Computed values

When rhombohedral Li2TeBr6 (R-3) is calculated with r2SCAN+rVV10, the volume is 27 Å³/atom.
When cubic SrAl (Pm-3m) is calculated with DFT-HSE06 (remark: doubtful), the density of states within about 0.2 eV of the Fermi level is 0.418 states/eV per atom and the mean Fermi velocity is 9.269 10⁵ m/s.